According to vdW-DF-cx, As4La2Pt3Ru [P-4m2] has a density of states within about 0.4 eV of the Fermi energy of 0.533 states/eV per atom.

According to GGA-PBEsol, the point defect Vac_{Mg}^{0} (site 2 of 3) in Mg5SrY4 [P4/mmm] (40 atoms/cell) has a density of states within about 0.4 eV of the Fermi energy of 1.041 states/eV per atom.